Computed values

Formula	Symmetry	Functional	Mean distance from the Be site to its 6 nearest neighbours [Å]
Mg4CdBeS6	P2/m	HSE06	2.498
Be4CdSnS6	P2/m, monoclinic	PBEsol	2.343
BeSn2HgSe4	P2/m, monoclinic	PBEsol	2.605
Pb2SnBeTe4	C2/m	PBEsol	2.772